At the r²SCAN+rVV10 level, an unsupported 12-cation-layer (011) slab cleaved from ferroelectric o-HfO2 (Pca21) (without surface passivation, polar axis along [001]) (remark: not checked against measurements; it may have no barrier to the lower form; only metastable) shows a cation interlayer distance d_7,8, counted from the positive polar face of 1.751 Å, a cation interlayer distance d_8,9, counted from the positive polar face of 1.851 Å, a cation interlayer distance d_9,10, counted from the positive polar face of 1.689 Å, a cation interlayer distance d_10,11, counted from the positive polar face of 1.967 Å and a cation interlayer distance d_11,12, counted from the positive polar face of 1.483 Å.
At the transition-state theory on rev-vdW-DF2//r²SCAN+rVV10 level, the reaction PCl3 → PCl2* + Cl* on amorphous Al2O3 with 7.2 OH per 100 Å² of surface (1.11 nm² supercell, gas pressure 10 Pa) (remark: this method missed its lab check on sticking probabilities; a lower path may exist; includes a surface proton's move; one patch of a glass that a learned potential made; other bonds change too; the product can fall back, so it assumes a further step that takes 1 s; the slab has a lower form; with estimated vibrations) shows a log10(net TOF / s⁻¹) at 150 °C, without competing reactions of -5.5, a log10(net TOF / s⁻¹) at 250 °C, without competing reactions of -4.9, a log10(net TOF / s⁻¹) at 350 °C, without competing reactions of -5.9 and a log10(net TOF / s⁻¹) at 450 °C, without competing reactions of -6.8.
According to ωB97X-D3(BJ), gaseous TaCl4(O2CH) (name: tetrachloro(formato)tantalum) has a maximum Cl-Ta-O angle of 156 deg and an O–Ta–O interatomic angle of 60 deg.
According to HSE06 on r²SCAN geometries, a Ga atom (bonded to 5 O; 3.37 Å from the defect) at interstitial H (charge -1; as a hydroxyl; nearest metals Ga at 2.4 Å, Ga at 2.4 Å, Zn at 2.9 Å, Ga at 2.9 Å and Ga at 3.3 Å) in amorphous Ga-Zn oxide (Ga:Zn = 5:1) (remark: such values missed their lab check; a learned potential made the glass; metals trap two of the electrons, and in HSE06 such forms are almost never as stable as charge +1; the sign means little, as η is near 1) has a ⁷¹Ga quadrupole coupling constant (C_Q) of 22.3 MHz.
According to PBE0-D3(BJ)//ωB97X-D3(BJ), the gas-phase dissociative ionization e⁻ + B(OMe)3 → B(OMe)2⁺ + OCH3 + 2 e⁻ (remark: not checked against measurements) has a thermochemical threshold Eth(0 K) of 11.60 eV.
According to r²SCAN+rVV10, (0001)-oriented wurtzite Al0.67Sc0.33N between short-circuited rhodium-terminated RhAl(001) electrodes (monodomain layer 8 cation planes thick, lower-fraction cation ordered into zigzag chains, abrupt junctions, RhAl (CsCl prototype) strained to be commensurate with the layer) (remark: this method missed its lab check; the electrode is strained by up to 5.3%; includes any change in the interface's bonding) has a ΔΦB for electrons (P away from electrode − P toward electrode) of 0.94 eV, a thick-film-scaled ΔΦB for electrons (P away from electrode − P toward electrode) of 1.02 eV and an effective screening length λ of 0.043 Å.
At the r2SCAN level, the (103)[010] symmetric tilt GB of C11b WSi2 with an interstitial N solute (one solute per 1.00 nm² of boundary area) (remark: not checked against measurements) shows a lowest segregation energy relative to an interstitial site in bulk WSi2 (negative = favored) of -1.51 eV.
At the ωB97M-V//ωB97X-D3(BJ) level, gaseous GeH(OMe)3 (name: trimethoxygermane) (remark: not checked against measurements; the ion is at best metastable) shows an AEA of -0.26 eV and an anion VDE of 1.88 eV.
At the ωB97M(2) with measured sublimation enthalpies level, the reaction Rh(acac)(cod)(g) + 63/4 O2(g) → Rh(s) + 11 CO2(g) + 2 CO(g) + 19/2 H2O(g) (acac: acetylacetonate, cod: 1,5-cyclooctadiene) (remark: the same calculation in ωB97M-V missed its lab check) shows a change in enthalpy on reaction, ΔH, at 298 K of -66.61 eV.
According to PBEsol on HSE06 geometries, an O vacancy (charge +1; spin moment 1 μB; 0.6 Å into the amorphous SiO2 from the interface; nearest its centre are C at 1.7 Å, Si at 2.2 Å and O at 2.3 Å) in a stack of SiO2-covered 4H-SiC(11-20) (remark: atoms' shifts narrowly missed their lab check; one small model of the interface) has a defect-induced initial-state Si 2p CLS of a single atom at 3.5 Å from the centre of the defect of 0.38 eV, a defect-induced initial-state C 1s CLS of a single atom at 3.6 Å from the centre of the defect of 0.39 eV, a defect-induced initial-state Si 2p CLS of a single atom at 3.6 Å from the centre of the defect of 0.45 eV and a defect-induced initial-state O 1s CLS of a single atom at 3.7 Å from the centre of the defect of 0.39 eV.
At the CCSD(T)//ωB97X-D3(BJ) level, gaseous C2F5CN (name: pentafluoropropionitrile) shows a VIE of 14.08 eV.
According to ωB97M-V/SMD//B3LYP-D4 with no outer waters, aqueous [Ru(C6H4N3)(H2O)5]⁺ (octahedral, singlet, ligand bound by 1 ring N; ligand, in any protonation state: benzotriazole) has an IAO net charge q(Ru) of 0.89 e, an intrinsic atomic orbital charge on the benzotriazole ligand of -0.62 e, a mean IAO partial charge on the H₂O ligands of 0.15 e and an intrinsic atomic orbital (IAO) charge of the most positive hydrogen of 0.435 e.
At the optB88-vdW on rev-vdW-DF2 geometries level, an ordered monolayer of the sulfonic acid C6H6O3S (R-SO3H → RSO3* + ½ H2, R = phenyl) on bare W(110) (3.54 molecules per nm², 1 per cell) (remark: not checked against measurements) shows a per-molecule reaction energy ΔEr (from the uncoated surface and gaseous reactant, ΔEr < 0 favorable) of -2.83 eV.
According to r²SCAN-D4//ωB97X-D3(BJ), the gas-phase ion-pair formation e⁻ + LaCl3(NCMe) → LaCl2(NCMe)⁺ + Cl⁻ + e⁻ (NCMe: acetonitrile) (remark: not checked against measurements) has a thermochemical threshold Eth(0 K) of 6.80 eV.
According to rev-vdW-DF2//r²SCAN+rVV10, the reaction Mo(MeCp)(CO)2(NO) → O* + C8H7MoNO2* (Mo(MeCp)(CO)2(NO) = dicarbonyl(methylcyclopentadienyl)(nitrosyl)molybdenum) on bare TiN(100) surface (1.16 nm² supercell) (remark: r2SCAN+rVV10 missed its lab check on barriers) has an energy barrier with respect to the adsorbed state of 0.52 eV and a ΔETS (vs. separated reactants) of -1.76 eV.
At the r2SCAN level, magnesium in place of an titanium atom in amorphous Ti42C17N41 (avg. over sites) (remark: not checked against measurements; a learned potential made the glass; some hops differ from the host atom's; sites were chosen for an easy hop of the host's atom) shows a defect-pair binding energy with a neighbouring V_Ti (positive: attractive, negative: repulsive) of 0.18 eV and a relative activation energy for vacancy hopping vs Ti (barrier difference less binding) of -1.10 eV.
At the LAK level, YTe2 (P4/nmm) (r2SCAN structure) (remark: without dispersion, so weakly bound layers or chains may lie too far apart) shows a specific Sharvin conductance, (001) plane of 0.0102 ×10¹⁵ S/m², a specific Sharvin conductance, (100) plane of 0.376 ×10¹⁵ S/m², a specific Sharvin conductance, (110) plane of 0.309 ×10¹⁵ S/m², a specific Sharvin conductance, (101) plane of 0.336 ×10¹⁵ S/m² and a specific Sharvin conductance, (111) plane of 0.292 ×10¹⁵ S/m².
According to RPBE//rev-vdW-DF2, the reaction Al(iPr-amd)(C2H5)2* → Al(iPr-amd)(C2H5)* + C2H5* on Al/Ni-terminated NiAl(110) (iPr-amd: N,N'-diisopropylacetamidinate) has a TS energy vs. gas-phase reactant of 1.69 eV.
At the r²SCAN-D4/SMD//B3LYP-D4 level, Si-O cleavage by aqueous OH⁻ etchant in a SiF3-OB(OH)2 cluster model of BSG (borosilicate glass) (3 additional explicit waters, etchant concentration 1 mol/L, associative mechanism, alternative to the lowest-energy path located) (remark: this method missed its lab check) shows a Gibbs free energy barrier at 25 °C (largest rise from the reactants or any preceding minimum) of 49.6 kJ mol⁻¹.
According to HSE06+rVV10 on r²SCAN+rVV10 geometries, isolated Pd atom on defective free-standing ML 1T-HfSe2 (one V_Se, upper Se sublayer) (deposited from above, final relaxed position, 47 atoms in the periodic sheet) has an E_HOMO vs. vacuum level on the side with the atom of -6.21 eV and an ε_LUMO relative to E_vac on the atom's side of -4.72 eV.
At the scalar-relativistic r²SCAN level, an isolated pair of neutral N and V atoms (lowest electronic state found, spin-unrestricted) shows a S² expectation value at an internuclear distance of 0.8 Å of 2.00, a S² expectation value at an internuclear distance of 0.9 Å of 2.00, a S² expectation value at an internuclear distance of 1 Å of 2.00, a S² expectation value at an internuclear distance of 1.1 Å of 2.00, a S² expectation value at an internuclear distance of 1.2 Å of 2.01 and a S² expectation value at an internuclear distance of 1.3 Å of 2.01.
According to ωB97M-V/SMD//B3LYP-D4, the first transition state in the aqueous cleavage of the Al-O bond of Al(OH)2(H2O)-OAl(OH)2(H2O) (a cluster model of Al2O3) by H2O2 (keeping its O-O bond) (3 further explicit waters, etchant at 1 mol/L, a path on which the metal first binds the new group; at this point: Al-O forms) has a Wiberg bond index (WBI) for the Al-O bond to the departing group of 0.46, an IAO-derived charge of the aluminum center of 1.53 e, an IAO partial charge of the leaving oxygen atom of -0.92 e and a Wiberg bond index of the forming Al–O bond of 0.10.
At the r²SCAN-D4//ωB97X-D3(BJ) level, gaseous BMe(AsH3) (name: (arsine)(methyl)boron) (remark: not checked against measurements; the ion is at best metastable) shows an anion VDE of 0.81 eV.
According to scalar-relativistic r²SCAN, an isolated pair of neutral Ru and Sn atoms (lowest electronic state found) has a HOMO energy at 0.8 Å of -5.05 eV, a HOMO energy at 0.9 Å of -5.16 eV, a HOMO energy at 1 Å of -4.79 eV, a HOMO energy at 1.1 Å of -4.58 eV, a HOMO energy at 1.2 Å of -4.15 eV and a HOMO energy at 1.3 Å of -4.08 eV.